First-principles data

When gaseous SbCl(NHtBu) (name: (tert-butylamido)chloroantimony) is calculated with ωB97M-V//ωB97X-D3(BJ) (remark: not checked against measurements), the EA (adiabatic) is 1.56 eV. We ran r2SCAN on an O atom (bonded to 4 Zn; 2.88 Å from the defect) at interstitial H (charge -1; as a hydroxyl; nearest metals Zn at 2.4 Å, Zn at 2.5 Å, Zn at 2.6 Å, Zn at 2.7 Å and In at 2.8 Å) in amorphous In-Ga-Zn oxide (In:Ga:Zn = 1:1:2) (remark: not checked against measurements; a learned potential made the glass; it may ionize in a larger cell; metals trap two of the electrons, and in HSE06 such forms are almost never as stable as charge +1; without the cell's charged background, about 0.2 eV higher per unit of positive charge; with the core hole its sign may differ) and found that its initial-state contribution to the O 1s binding energy shift from the average over O atoms in the defect-free film is -0.19 eV and its ΔEB(O 1s, initial state) with respect to the same site in the defect-free cell is -0.24 eV. When the band of the Mo-O stretch of O bonded to Mo (one mode per cell) at the reacting site before the step O-H* + O-MoO2Cl* → (O)2MoO2* + HCl (earlier: MoO2Cl2 binds at O-H and loses Cl as HCl) on hydroxylated monoclinic HfO2(001) (bridging OH density 7.6 nm⁻²) (lateral cell size 1.1 nm²) is calculated with r2SCAN+rVV10 (remark: not checked against measurements), the infrared intensity I⊥ (per cell, field perpendicular to the surface plane) is 78 km/mol. When a surface O atom (bonded to H and 2 Al; level with the adsorbate-free surface's top heavy atom) beside reacted HBr (split into Br (on Al) and H (on O)) on bare a-Al2O3 surface (at a coverage of 0.90/nm²) is calculated with HSE06 ΔSCF on r2SCAN+rVV10 geometries (remark: its lab check passed, but had no case like this; one small patch, and a learned potential made the glass; other products may be lower), the O 1s binding energy (referenced to the vacuum level of the adsorbate-free surface, calibrated to one measured line) is 538.96 eV and the O 1s binding energy shift relative to the substrate peak is 2.13 eV.